First-principles data

tetragonal Hf3VCo4 in P4/mmm, -1% biaxial strain in the (001) plane / SevenNet-l3i5 (machine-learned potential) / elastic strain energy 1.028 meV/atom / average in-plane stress (σxx + σyy)/2 (tensile > 0) -0.980 GPa